Calculated properties

1. atomic F adsorbed on bare Cu(100), coverage 0.99 per nm²: vdW-DF2 shortest bond from adsorbate F to surface Cu 2.01 Å